compound; space group; system; theory; transition level above valence band (-1/-2) [eV]; transition level below conduction band (-1/-2) [eV]
HZO; No. 7; defect pair of W substituting for Hf and H at an interstitial site, net magnetization 2 μB (q = -1), 1 μB (q = -2), metastable geometry for q = -1; HSE06; 4.53; 1.09